DFT results

[RPBE//rev-vdW-DF2] SiI3CH3 adsorbate on the silicon-terminated (111) face of TiSi2 in the C54 structure (remark: the same calculation in rev-vdW-DF2 missed its lab check): E_ads (negative if bound) = 0.43 eV, formation energy relative to CH4(g), SiH4(g), HI(g) and H2(g) = -1.16 eV
[RPBE//rev-vdW-DF2] H2 on the mixed aluminum/scandium-terminated Al3Sc (111) surface (remark: the same calculation in rev-vdW-DF2 missed its lab check): E_ads (negative if bound) = -0.09 eV
[optB88-vdW//rev-vdW-DF2] HCN_ads on rhodium (211) (remark: the same calculation in rev-vdW-DF2 missed its lab check): E_ads (negative if bound) = -2.06 eV, reaction energy to form it from the gases CH4, NH3 and H2 = 1.04 eV
[CCSD(T)-corrected RPA+rSE//r²SCAN+rVV10] EtOH adsorbed on bare β-Si3N4(0001), associative (non-dissociative) adsorption at 0.67 nm⁻² (remark: not checked against measurements; the surface is metastable, as it has a lower form; at best metastable, as a reacted form is lower in r2SCAN+rVV10): adsorption energy E_ads (negative = exothermic) = -0.40 eV
[HSE06-D3//r²SCAN+rVV10] trisilylamine adsorbed on Si(100)-(2×1), with one OH and one H on each dimer, and every OH on the same side of the row, associative (non-dissociative) adsorption at 0.85 nm⁻² (remark: not checked against measurements): adsorption energy E_ads (negative = exothermic) = -0.72 eV
[r²SCAN+rVV10//rev-vdW-DF2] C2H4* on ScSi(010) (Sc/Si termination, cell with c < a < b) (remark: the same calculation in rev-vdW-DF2 missed its lab check): E_ads (negative if bound) = -1.02 eV, formation energy ΔEf with respect to gaseous CH4 and H2 = 1.60 eV
[r²SCAN+rVV10] trifluoroacetylacetone (enol) adsorbed on bare Ge(100), with buckled dimers (p(2×2)), associative (non-dissociative) adsorption at 0.78 nm⁻² (remark: this method missed its lab check): adsorption energy E_ads (negative = exothermic) = -1.67 eV
[ωB97M-V//r²SCAN+rVV10] MeCHO adsorbed on hydroxylated anatase TiO2(001), with 4.7 terminal OH per nm², associative (non-dissociative) adsorption at 0.78 nm⁻² (remark: not checked against measurements; the real surface's reconstruction is left out; at best metastable, as a reacted form is lower in r2SCAN+rVV10): adsorption energy E_ads (negative = exothermic) = -0.71 eV
[rev-vdW-DF2//r²SCAN+rVV10] SiMe2(NMe2)2 adsorbed on bare α-quartz SiO2(0001), closed by siloxane bridges, coverage 0.70 per nm², intact (remark: not checked against measurements): adsorption energy E_ads (negative = exothermic) = -0.44 eV
[r²SCAN+rVV10] Cr(CO)6 adsorbed on bare Co(0001), coverage 1.19 per nm², intact (remark: this method missed its lab check): adsorption energy E_ads (negative = exothermic) = -2.09 eV
[HSE06-D3//r²SCAN+rVV10] GaCl3 adsorbate on dimerized Si0.5Ge0.5(100), 2×1 reconstruction, every dimer atom carrying exactly one H, associative (non-dissociative) adsorption at 0.82 nm⁻² (remark: not checked against measurements; one random arrangement of the alloy; counts from the monomer, though the vapour can be largely dimers; at best metastable, as a reacted form is lower in r2SCAN+rVV10): adsorption energy E_ads (negative = exothermic) = -0.91 eV
[r²SCAN+rVV10] trifluoroacetylacetone (enol) adsorbed on bare Mo(110), associative (non-dissociative) adsorption at 0.89 nm⁻² (remark: this method missed its lab check): adsorption energy E_ads (negative = exothermic) = -3.21 eV
[rev-vdW-DF2//r²SCAN+rVV10] H2Se adsorbed on the amorphous Al2O3 surface carrying 7.2 OH per square nanometre, associative (non-dissociative) adsorption at 0.90 nm⁻² (remark: not checked against measurements; one small patch, and a learned potential made the glass; the surface is metastable, as it has a lower form): adsorption energy E_ads (negative = exothermic) = -0.55 eV
[RPBE-D3//r²SCAN+rVV10] AlMe3 adsorbed on bare bixbyite In2O3(111), associative (non-dissociative) adsorption at 0.56 nm⁻² (remark: not checked against measurements; counts from the monomer, though the vapour can be largely dimers; at best metastable, as a reacted form is lower in r2SCAN+rVV10): adsorption energy E_ads (negative = exothermic) = -1.88 eV
[RPBE//rev-vdW-DF2] CH2CHCCH on the mixed cobalt/silicon-terminated CoSi2 (110) surface (remark: the same calculation in rev-vdW-DF2 missed its lab check): E_ads (negative if bound) = -1.72 eV, formation energy ΔEf with respect to gaseous CH4 and H2 = 5.40 eV
[rev-vdW-DF2//r²SCAN+rVV10] O3 adsorbed on fluorinated wurtzite ZnO(10-10), with 11.9 F per nm², coverage 0.75 per nm², intact (remark: not checked against measurements; the surface is metastable, as it has a lower form): adsorption energy E_ads (negative = exothermic) = -0.38 eV
[r²SCAN+rVV10] W(CO)6 precursor or reactant on an unpassivated monoclinic ZrO2(-111) surface, associative (non-dissociative) adsorption at 0.75 nm⁻² (remark: not checked against measurements): adsorption energy E_ads (negative = exothermic) = -1.47 eV
[HSE06-D3//r²SCAN+rVV10] CO bound to hydroxylated monoclinic HfO2(001), areal density of bridging OH 7.6/nm², associative (non-dissociative) adsorption at 0.95 nm⁻² (remark: not checked against measurements): adsorption energy E_ads (negative = exothermic) = -0.40 eV
[RPBE//rev-vdW-DF2] TaI5 adsorbed on Si-terminated TaSi2(10-12) (remark: the same calculation in rev-vdW-DF2 missed its lab check; some starts fell apart, so it may be short-lived): E_ads (negative if bound) = -0.81 eV, formation energy, ΔE_form, using solid Ta, HI gas and H2 gas as references = -3.96 eV
[rev-vdW-DF2] Mo(C6H6)2 on bare beta-Mo2N(001), associative (non-dissociative) adsorption at 0.69 nm⁻² (remark: the same calculation in r2SCAN+rVV10 missed its lab check; partly dissociated, with a bond stretched by over 18%; the surface is metastable, as it has a lower form): adsorption energy E_ads (negative = exothermic) = -3.58 eV
[rev-vdW-DF2] Si(nPr)(OMe)3 adsorbed on TiN(111), with a full layer of NH in the places of the next N, associative (non-dissociative) adsorption at 0.68 nm⁻² (remark: not checked against measurements; an idealized termination): adsorption energy E_ads (negative = exothermic) = -0.65 eV
[r²SCAN+rVV10] SiH2Cl2 adsorbed on a free monolayer of h-BN, coverage 0.74 per nm², intact (remark: not checked against measurements): adsorption energy E_ads (negative = exothermic) = -0.31 eV
[RPBE//rev-vdW-DF2] Si-terminated HfSi(210) (lattice constants b < c < a) with adsorbed Si2Cl6 (remark: the same calculation in rev-vdW-DF2 missed its lab check; a pose with a barely broken bond is lower; some starts fell apart, so it may be short-lived): E_ads (negative if bound) = 0.33 eV, reaction energy to form it from the gases HCl, SiH4 and H2 = -3.68 eV
[r²SCAN+rVV10//rev-vdW-DF2] CH3NH2 on Si-terminated tetragonal MoSi2(112) (remark: the same calculation in rev-vdW-DF2 missed its lab check): E_ads (negative if bound) = -1.41 eV, reaction energy to form it from the gases CH4, NH3 and H2 = -0.26 eV